DFT results

| formula | space group | method | result |
|---|---|---|---|
| tetragonal Mn4Sb2Si | I4/mcm, #140 | r2SCAN meta-GGA | electrons per atom (filled shells, Sb 5p) 3.8; band centre from the Fermi level (filled shells, Sb 5p) -3.53 eV |
| tetragonal InPd2Pt6 | P42/mnm, #136 | r2SCAN meta-GGA | electrons per atom (filled shells, Pd 4d) 9.3; band centre from the Fermi level (filled shells, Pd 4d) -2.81 eV; electrons per atom (filled shells, Pt 5d) 9.0; band centre from the Fermi level (filled shells, Pt 5d) -3.15 eV; electrons per atom (filled shells, In 5s) 1.0; band centre from the Fermi level (filled shells, In 5s) -7.03 eV |
| orthorhombic Cu5In7Y | Imm2, #44 | r2SCAN meta-GGA | electrons per atom (filled shells, In 5p) 2.3; band centre from the Fermi level (filled shells, In 5p) -3.85 eV |
| orthorhombic ordered In0.2Ga0.8 | Fmmm, #69 | r2SCAN meta-GGA | electrons per atom (filled shells, Ga 4p) 1.8; band centre from the Fermi level (filled shells, Ga 4p) -4.19 eV |
| monoclinic FeS5Th2 | C2/c, #15 | r2SCAN meta-GGA | electrons per atom (filled shells, Fe 3d) 6.3; band centre from the valence band top (filled shells, Fe 3d) -3.17 eV; electrons per atom (filled shells, Th 6d) 2.2; electrons per atom (filled shells, Th 5f) 0.6; band centre from the valence band top (filled shells, Th 5f) -2.35 eV; electrons per atom (filled shells, S 3p) 4.6 |
| Rb2Cd2PdCl8 | C2/m | r2SCAN+rVV10 | electrons per atom (filled shells, Rb 4p) 6.0; band centre from the valence band top (filled shells, Rb 4p) -9.14 eV; electrons per atom (filled shells, Cd 4d) 10; band centre from the valence band top (filled shells, Cd 4d) -7.35 eV; electrons per atom (filled shells, Pd 4d) 8.8; band centre from the valence band top (filled shells, Pd 4d) -1.46 eV |
| triclinic CoCr3O12Y4 | P-1, #2 | r2SCAN+U | electrons per atom (filled shells, O 2p) 5.0; band centre from the valence band top (filled shells, O 2p) -3.32 eV |
| tetragonal Al4AuCo3 | P4/mmm, #123 | r2SCAN meta-GGA | electrons per atom (filled shells, Co 3d) 8.0; band centre from the Fermi level (filled shells, Co 3d) -2.04 eV; electrons per atom (filled shells, Au 5d) 9.5; band centre from the Fermi level (filled shells, Au 5d) -6.60 eV; electrons per atom (filled shells, Al 3p) 2.4; band centre from the Fermi level (filled shells, Al 3p) -4.53 eV |
| Y6MgCo2 | Immm | r2SCAN meta-GGA | electrons per atom (filled shells, Y 4d) 2.2; band centre from the Fermi level (filled shells, Y 4d) -1.26 eV; electrons per atom (filled shells, Co 3d) 7.9; band centre from the Fermi level (filled shells, Co 3d) -1.76 eV |
| rhombohedral C3OSc8Se3 | R-3m, #166 | r2SCAN meta-GGA | electrons per atom (filled shells, Sc 3d) 1.7; band centre from the Fermi level (filled shells, Sc 3d) -2.83 eV; electrons per atom (filled shells, C 2p) 3.5; band centre from the Fermi level (filled shells, C 2p) -2.57 eV; electrons per atom (filled shells, O 2p) 5.0; band centre from the Fermi level (filled shells, O 2p) -5.91 eV |
| tetragonal FeNb2Pt9 | P4/mmm, #123 | r2SCAN meta-GGA | electrons per atom (filled shells, Nb 4d) 4.0; band centre from the Fermi level (filled shells, Nb 4d) -4.22 eV; electrons per atom (filled shells, Fe 3d) 6.4; band centre from the Fermi level (filled shells, Fe 3d) -3.76 eV; electrons per atom (filled shells, Pt 5d) 8.9; band centre from the Fermi level (filled shells, Pt 5d) -4.09 eV |
| Sc3Ir4Ga | R-3m | r2SCAN meta-GGA | electrons per atom (filled shells, Sc 3d) 1.9; band centre from the Fermi level (filled shells, Sc 3d) -3.08 eV; electrons per atom (filled shells, Ir 5d) 8.1; band centre from the Fermi level (filled shells, Ir 5d) -3.12 eV; electrons per atom (filled shells, Ga 4s) 1.2; band centre from the Fermi level (filled shells, Ga 4s) -7.63 eV |
| monoclinic GaLa8Zn2 | C2/m, #12 | r2SCAN meta-GGA | electrons per atom (filled shells, La 5d) 2.4; band centre from the Fermi level (filled shells, La 5d) -1.07 eV; electrons per atom (filled shells, La 4f) 0.1; band centre from the Fermi level (filled shells, La 4f) -0.71 eV; electrons per atom (filled shells, Zn 3d) 9.9; band centre from the Fermi level (filled shells, Zn 3d) -7.16 eV |
| MgRh5Ga4 | P4/mmm | r2SCAN meta-GGA | electrons per atom (filled shells, Rh 4d) 8.5; band centre from the Fermi level (filled shells, Rh 4d) -2.91 eV; electrons per atom (filled shells, Ga 4s) 1.0; band centre from the Fermi level (filled shells, Ga 4s) -8.04 eV; electrons per atom (filled shells, Ga 4p) 2.1; band centre from the Fermi level (filled shells, Ga 4p) -4.63 eV |
| trigonal ordered Ba0.75Sr0.25Cu | P3m1, #156 | r2SCAN+rVV10 | electrons per atom (filled shells, Ba 5p) 6.0; band centre from the Fermi level (filled shells, Ba 5p) -14.27 eV; electrons per atom (filled shells, Cu 3d) 9.9; band centre from the Fermi level (filled shells, Cu 3d) -3.03 eV |
| orthorhombic Au2Sb | Cmcm, #63 | r2SCAN meta-GGA | electrons per atom (filled shells, Au 5d) 9.7; band centre from the Fermi level (filled shells, Au 5d) -4.59 eV; electrons per atom (filled shells, Sb 5s) 1.8; band centre from the Fermi level (filled shells, Sb 5s) -9.37 eV; electrons per atom (filled shells, Sb 5p) 3.4; band centre from the Fermi level (filled shells, Sb 5p) -3.67 eV |
| dolomite-type B2MgO6Sn | - | r2SCAN meta-GGA | electrons per atom (filled shells, O 2p) 5.0; band centre from the valence band top (filled shells, O 2p) -2.69 eV |
| monoclinic Ba2CuF14Sn2 | C2/c, #15 | r2SCAN+U | electrons per atom (filled shells, Sn 5p) 0.7; band centre from the valence band top (filled shells, Sn 5p) -4.05 eV; electrons per atom (filled shells, F 2p) 5.7; band centre from the valence band top (filled shells, F 2p) -2.45 eV |
| monoclinic Bi6PdPt | C2/m, #12 | r2SCAN+rVV10 | electrons per atom (filled shells, Bi 6p) 3.1; band centre from the Fermi level (filled shells, Bi 6p) -2.99 eV |
| hexagonal B6TaTi2 | P6/mmm, #191 | r2SCAN meta-GGA | electrons per atom (filled shells, Ti 3d) 2.9; band centre from the Fermi level (filled shells, Ti 3d) -3.61 eV; electrons per atom (filled shells, Ta 5d) 3.9; band centre from the Fermi level (filled shells, Ta 5d) -4.84 eV; electrons per atom (filled shells, B 2p) 2.6; band centre from the Fermi level (filled shells, B 2p) -5.96 eV |
| α-Hg2MoO4 | - | r2SCAN+rVV10 | electrons per atom (filled shells, Hg 5d) 9.9; band centre from the valence band top (filled shells, Hg 5d) -5.58 eV; electrons per atom (filled shells, Mo 4d) 3.4; band centre from the valence band top (filled shells, Mo 4d) -4.69 eV; electrons per atom (filled shells, O 2p) 4.9; band centre from the valence band top (filled shells, O 2p) -3.14 eV |
| hexagonal Cr6MgP4 | P-6m2, #187 | r2SCAN meta-GGA | electrons per atom (filled shells, Cr 3d) 5.1; band centre from the Fermi level (filled shells, Cr 3d) -2.32 eV; electrons per atom (filled shells, P 3p) 4.0; band centre from the Fermi level (filled shells, P 3p) -4.41 eV |
| orthorhombic C4Gd4Ni13 | Cmmm, #65 | r2SCAN meta-GGA | electrons per atom (filled shells, Gd 5d) 2.3; band centre from the Fermi level (filled shells, Gd 5d) -2.93 eV; electrons per atom (filled shells, Gd 4f) 7.1; band centre from the Fermi level (filled shells, Gd 4f) -4.88 eV; electrons per atom (filled shells, Ni 3d) 8.8; band centre from the Fermi level (filled shells, Ni 3d) -2.14 eV |
| triclinic Ag2F6NiZn | P-1, #2 | r2SCAN+U | electrons per atom (filled shells, F 2p) 5.7; band centre from the valence band top (filled shells, F 2p) -3.72 eV |
| triclinic C18H32O22Y2 | P-1, #2 | r2SCAN+rVV10 | electrons per atom (filled shells, Y 4d) 1.1; band centre from the valence band top (filled shells, Y 4d) -3.86 eV; electrons per atom (filled shells, H 1s) 0.5; band centre from the valence band top (filled shells, H 1s) -6.15 eV; electrons per atom (filled shells, C 2p) 2.5; band centre from the valence band top (filled shells, C 2p) -4.79 eV |
| monoclinic Ba6PtS5 | C2/m, #12 | r2SCAN+rVV10 | electrons per atom (filled shells, Ba 5p) 6.0; band centre from the valence band top (filled shells, Ba 5p) -11.52 eV; electrons per atom (filled shells, Pt 5d) 9.7; band centre from the valence band top (filled shells, Pt 5d) -0.43 eV; electrons per atom (filled shells, S 3p) 5.5; band centre from the valence band top (filled shells, S 3p) -0.75 eV |
| rhombohedral CdCl8Cs3K3 | R-3m, #166 | r2SCAN+rVV10 | electrons per atom (filled shells, Cl 3p) 5.8; band centre from the valence band top (filled shells, Cl 3p) -0.62 eV |
| rhombohedral C3Hf4N | R-3m, #166 | r2SCAN meta-GGA | electrons per atom (filled shells, Hf 5d) 2.6; band centre from the Fermi level (filled shells, Hf 5d) -4.27 eV; electrons per atom (filled shells, C 2p) 3.4; band centre from the Fermi level (filled shells, C 2p) -3.47 eV; electrons per atom (filled shells, N 2p) 4.2; band centre from the Fermi level (filled shells, N 2p) -5.03 eV |
| tetragonal Au3Mn | I4/mmm, #139 | r2SCAN meta-GGA | electrons per atom (filled shells, Mn 3d) 5.4; band centre from the Fermi level (filled shells, Mn 3d) -3.68 eV; electrons per atom (filled shells, Au 5d) 9.7; band centre from the Fermi level (filled shells, Au 5d) -4.82 eV |
| orthorhombic Cu4Pr3Sn4 | Immm, #71 | r2SCAN meta-GGA | electrons per atom (filled shells, Sn 5p) 3.1; band centre from the Fermi level (filled shells, Sn 5p) -2.35 eV |
| CsPb2MnCl8 | P-1 | r2SCAN+U+rVV10 | electrons per atom (filled shells, Cs 5p) 6.0; band centre from the valence band top (filled shells, Cs 5p) -6.16 eV; electrons per atom (filled shells, Pb 6s) 2.0; band centre from the valence band top (filled shells, Pb 6s) -5.95 eV; electrons per atom (filled shells, Pb 6p) 1.2; electrons per atom (filled shells, Mn 3d) 5.1 |
| orthorhombic Sb2Sc | Pnma, #62 | r2SCAN meta-GGA | electrons per atom (filled shells, Sc 3d) 1.9; band centre from the Fermi level (filled shells, Sc 3d) -1.78 eV; electrons per atom (filled shells, Sb 5s) 1.7; band centre from the Fermi level (filled shells, Sb 5s) -9.22 eV; electrons per atom (filled shells, Sb 5p) 3.5; band centre from the Fermi level (filled shells, Sb 5p) -2.80 eV |